Calculated properties

At the r2SCAN meta-GGA level, the (001) facet of UAsTe (space group I4/mmm) (Te termination above U) shows a sphere-integrated magnetisation of the outermost uranium atoms of 2.30 Bohr magnetons. According to r2SCAN+rVV10, the (001) facet of Gd(NO$_{3}$)(OH)$_{2}$ (space group P2$_{1}$) (O (out of NO$_{2}$) termination above NO (out of NO$_{2}$) and O) has a sphere-integrated magnetisation of the outermost gadolinium atoms of 6.89 Bohr magnetons. According to r2SCAN meta-GGA, the (110) facet of PrMnB$_{4}$ (space group Pbam) (PrB termination above B) (remark: 4f moments left out) has a sphere-integrated magnetisation of the outermost manganese atoms of 2.40 Bohr magnetons. According to r2SCAN meta-GGA, the (103) facet of Ta$_{4}$MoFe (space group P4/mmm) (Ta$_{4}$MoFe termination above Ta$_{4}$MoFe) has a sphere-integrated magnetisation of the outermost iron atoms of 2.07 Bohr magnetons.